First-principles data

crystal	space group	system	functional	remark	result
hexagonal NbSi2	P6_222	interstitial hydrogen (H_i), most favorable position, H surrounded by 2 Si and 2 Nb atoms, with respect to H in gaseous H2	r2SCAN+rVV10 on rescaled r2SCAN geometries	not checked against measurements	dissolution energy neglecting zero-point vibrations 0.75 eV; energy of dissolution (r2SCAN ZPVE included) 0.81 eV
orthorhombic SiTi	Pnma	silver-for-titanium substitution (Ag_Ti), chemical potentials bounded by the elemental phases or spontaneous vacancy formation, competing compounds not considered	optB86b-vdW on r2SCAN geometries	not checked against measurements	solution energy of Ag under Ti-rich conditions, relative to bulk Ag 3.33 eV; solution energy of Ag under Si-rich conditions, relative to bulk Ag 1.79 eV
iridium interstitial in amorphous GeS2	-	defect charge +3, EF at mid-gap, mean over cells (lowest-energy site in each)	HSE06 on r2SCAN geometries	not checked against measurements; a learned potential made the glass; the guest binds to a flaw of the glass in some cells	solution energy relative to a free iridium atom -3.47 eV
tetragonal IrO2	P4_2/mnm	zinc-for-oxygen substitution (Zn_O)	PBEsol on r2SCAN geometries	not checked against measurements	Zn impurity formation energy, referenced to bulk Zn and O2 4.50 eV
NiSi2	Fm-3m	K on Si's site	PBEsol on r2SCAN geometries	not checked against measurements	heat of solution of potassium (references: bulk K and bulk Si) 4.41 eV
orthorhombic Si2Zr	Cmcm	scandium-for-zirconium substitution (Sc_Zr), chemical potentials bounded by the elemental phases or spontaneous vacancy formation, competing compounds not considered	RPBE on r2SCAN geometries	not checked against measurements	solution energy of Sc under Zr-rich conditions, relative to bulk Sc -0.04 eV; solution energy of Sc under Si-rich conditions, relative to bulk Sc -1.70 eV
RuAl	Pm-3m	Sc on Al's site, rich limits set by the pure elements or spontaneous vacancies, ignoring other compounds	PBEsol on r2SCAN geometries	not checked against measurements	solution energy of Sc under Ru-rich conditions, relative to bulk Sc -0.93 eV; solution energy of Sc under Al-rich conditions, relative to bulk Sc 0.32 eV
hexagonal Re	P6_3/mmc	substitutional lithium atom (Li_Re)	r²SCAN	not checked against measurements	E_sol(Li) vs. bulk Li 1.51 eV
zirconium interstitial in amorphous HfO2	-	defect charge +1, EF at mid-gap, mean over cells (lowest-energy site in each)	DD-PBE0 on r2SCAN geometries	not checked against measurements; a learned potential made the glass; charge or spin leaves the guest in some cells	solution energy relative to a free zirconium atom -6.27 eV
amorphous InGaZnO4	-	one N2 molecule, at one cell's lowest site, centred 1.2 Å from the nearest atom of the undisturbed glass, closest contact N to O 2.57 Å	r2SCAN on r2SCAN+rVV10 geometries	not checked against measurements; a learned potential made the glass; bonds of the glass change	solution energy E_sol (gas-phase reference, negative = bound) 1.51 eV
cubic Ni3Si	Pm-3m	interstitial platinum (Pt_i)	PBEsol on r2SCAN geometries	not checked against measurements; it pushes an atom of Ni off its site	E_sol(Pt) vs. bulk Pt 3.66 eV
tetragonal Al3Nb	I4/mmm	osmium-for-niobium substitution (Os_Nb)	PBEsol on r2SCAN geometries	not checked against measurements	heat of solution of osmium (references: bulk Os and bulk Nb) 1.40 eV
tetragonal AlN2Ti	I4_1/amd	interstitial gallium (Ga_i), atomically ordered alloy	optB86b-vdW on r2SCAN geometries	not checked against measurements; a lower, disordered structure isn't counted	E_sol(Ga) vs. bulk Ga 10.67 eV
TaSi2	P6222	Pd on Si's site, rich limits set by the pure elements or spontaneous vacancies, ignoring other compounds	optB86b-vdW on r2SCAN geometries	not checked against measurements	solution energy of Pd under Ta-rich conditions, relative to bulk Pd -0.09 eV; solution energy of Pd under Si-rich conditions, relative to bulk Pd 0.59 eV
Ni2Al3	P-3m1	Ir on Al's site, the lowest of the inequivalent sites, rich limits set by the pure elements or spontaneous vacancies, ignoring other compounds	PBEsol on r2SCAN geometries	not checked against measurements	solution energy of Ir under Ni-rich conditions, relative to bulk Ir 0.29 eV; solution energy of Ir under Al-rich conditions, relative to bulk Ir 1.32 eV
tetragonal Si2W	I4/mmm	phosphorus trapped by the silicon vacancy, P adjacent to 5 W and 9 Si, including the cost of creating the vacancy, PH3 as P source with H2 as by-product, elemental reservoir for the removed Si	r²SCAN	not checked against measurements; vacancy energies converge slowly with the cell's size in this crystal	dissolution energy neglecting zero-point vibrations 0.47 eV; zero-point-corrected energy of solution ΔE_sol 0.29 eV
TiSi2	Cmcm	Ga on Ti's site	RPBE on r2SCAN geometries	not checked against measurements	heat of solution of gallium (references: bulk Ga and bulk Ti) 4.34 eV
tetragonal MoSi2	I4/mmm	chlorine trapped by the molybdenum vacancy, Cl neighboring 5 Si, incl. Mo vacancy formation, μ_Cl from HCl with H2 as product, μ_Mo from pure Mo	r2SCAN+rVV10 on rescaled r2SCAN geometries	not checked against measurements; vacancy energies converge slowly with the cell's size in this crystal	dissolution energy neglecting zero-point vibrations 7.26 eV; energy of dissolution (r2SCAN ZPVE included) 7.26 eV